Calculated properties

Crystal	Case	Method	Net spin on all the Hf atoms [electrons]	Net spin on all the Mo atoms [electrons]	Net spin on all the O atoms [electrons]
monoclinic HfO2	Mo interstitial, q = +1, S = 1/2, approximately C1 symmetry	hybrid DFT (HSE06)	0.03	0.78	0.19